Au [Fm-3m], H migration by the interstitial mechanism, path: the lowest for long-range travel by DFT-PBEsol => migration barrier 0.11 eV
α-cristobalite SiO$_2$(101) surface with 4.9 single silanol groups per nm², surface O atom (bonded to Si; accepting an H bond from N, accepting 2 H bonds from O; 0.3 Å below the adsorbate-free surface's top heavy atom) beside reacted N,N'-dimethylacetamidine (turned into C4H11N2 (with H from the slab, with no bond to the surface)), coverage 0.61 × 10¹⁴ cm⁻² by r2SCAN on r2SCAN+rVV10 geometries (remark: other products may be lower) => Bader charge of O (ground state) -1.54 e, Bader charge of O (with the core hole, counting its charge) -0.86 e
the aqueous cleavage of the Si-N bond of Si(CH3)(NH2)2-NHSiH3 (a cluster model of SiCN) by water (helped by H3PO4), 3 further explicit waters, etchant at 1 mol/L, associative path by ωB97M-V/SMD//B3LYP-D4 (remark: this method missed its lab check) => Gibbs energy of the reactant complex relative to the separated reactants (25 °C) -13.8 kJ/mol, Gibbs energy of the first transition state relative to the separated reactants (Si-O forms, 25 °C) 19.4 kJ/mol, Gibbs energy of the first intermediate relative to the separated reactants (adduct, 25 °C) -6.2 kJ/mol, Gibbs energy of the second transition state relative to the separated reactants (2 H transfers, 25 °C) 2.2 kJ/mol, Gibbs energy of the second intermediate relative to the separated reactants (adduct, 25 °C) -52.9 kJ/mol, Gibbs energy of the third transition state relative to the separated reactants (H transfer, 25 °C) -14.7 kJ/mol
gas-phase dissociative ionization e⁻ + TeH(tBu) → Te(tBu) + H⁺ + 2 e⁻ by CCSD(T)//ωB97X-D3(BJ) (remark: not checked against measurements) => thermochemical threshold energy at 0 K 16.33 eV
Ti adatom on freestanding pristine h-BN monolayer, biaxially stretched by 2%, transition-state structure for through-plane migration across the sheet by r2SCAN+rVV10 => deformation energy of the sheet 12.54 eV
pair of neutral Mn and Lu atoms in vacuum, lowest-lying state found, unrestricted orbitals by scalar-relativistic MP2 (remark: unlike r2SCAN's) => net number of unpaired spins (0.3 Å apart) 0.00, net number of unpaired spins (0.35 Å apart) 0.00, net number of unpaired spins (1.5 Å apart) 0.00, net number of unpaired spins (2 Å apart) 0.00
cubic InP [F$\bar{4}$3m], stretched along [100] with all other stress components relaxed to a constant 4 GPa hydrostatic pressure, stress and strain in excess of their hydrostatic values by DFT-r2SCAN (remark: past the first instability in r2SCAN) => volume change (at 27.5% tensile strain) 9.2 %, volume change (at 30% tensile strain) 9.9 %, volume change (at 32.5% tensile strain) 10.1 %, volume change (at 35% tensile strain) 9.9 %, volume change (at 37.5% tensile strain) 8.5 %
amorphous Ga$_2$O$_3$, O atom (bonded to 3 Ga; 2.40 Å from the defect) at an O vacancy holding one H (charge -1; as H on metal; the missing O was bonded to 3 Ga; nearest metals Ga at 1.6 Å, Ga at 1.6 Å, Ga at 2.1 Å, Ga at 3.3 Å and Ga at 3.4 Å) by DFT-r2SCAN (remark: not checked against measurements; a learned potential made the glass; metals trap two of the electrons, and in HSE06 such forms are almost never as stable as charge +1; without the cell's charged background, about 0.2 eV higher per unit of positive charge; with the core hole its sign may differ) => initial-state O 1s binding-energy shift (relative to its element's mean in the defect-free film) -0.08 eV, initial-state O 1s binding-energy shift (relative to the same atom without the defect) -0.09 eV
RhCl3 + HCOOH → Rh(HCOO)Cl2 + HCl (gas-phase protonolysis) by CCSD(T)//ωB97X-D3(BJ) (remark: the same calculation in ωB97M-V missed its lab check on transition metals' reaction enthalpies; a ground state's spin is unsure; a large T1 diagnostic) => reaction enthalpy at 298 K -21.6 kJ/mol
pair of neutral H and Cr atoms in vacuum, lowest electronic state found, relative to the separated-atom limit by scalar-relativistic r2SCAN (remark: not checked against measurements) => interaction energy (0.25 Å apart) 387.5 eV, interaction energy (0.3 Å apart) 260.8 eV, interaction energy (0.35 Å apart) 179.5 eV, interaction energy (0.4 Å apart) 126.1 eV, interaction energy (0.45 Å apart) 90.35 eV, interaction energy (0.5 Å apart) 66.02 eV
clean Ru(0001) surface, tetrakis(tert-butoxo)hafnium adsorbed on a full inhibitor layer of (dimethylamino)trimethylsilane (bound by SiMe3(NMe2) → SiC5H14N* + ½ H2; 1.9 per nm²), less one molecule per cell,, surface cell area 1.57 nm² by transition-state theory on optB88-vdW//r2SCAN+rVV10 (remark: not checked against measurements; the inhibitors move aside, over an unknown barrier; with estimated vibrations) => Arrhenius activation energy of molecular desorption (250 °C) 1.39 eV, log10 of the rate constant of molecular desorption in s⁻¹ (150 °C) 4.2, log10 of the rate constant of molecular desorption in s⁻¹ (250 °C) 7.4, log10 of the rate constant of molecular desorption in s⁻¹ (350 °C) 9.6
a 2-atom Ir cluster on TiN(111), with a full layer of F in the places of the next N, lowest form found, including any reaction with the surface by r2SCAN+rVV10 (remark: this method missed its lab check; it reacts with the surface, and a lower structure may well be missing; an idealized termination) => binding energy per atom against isolated adatoms (positive if bound) 0.12 eV, energy per atom relative to the bulk metal 2.64 eV, binding energy per atom against free atoms (positive if bound) 4.93 eV